Calculated properties

[r2SCAN on HSE06 geometries] C [No. 227], manganese at a substitutional site, charge +1, spin 1, about C3v symmetry, nucleus: C with 4 C at 1.51 to 1.55 Å, 2.56 Å from the atom with the most spin, mean of 12 alike (remark: in a test radical the isotropic part was over 25% off the all-electron value): isotropic ¹³C hyperfine coupling constant = 12.0 MHz, b(¹³C) (where A∥ = a + 2b) = 1.78 MHz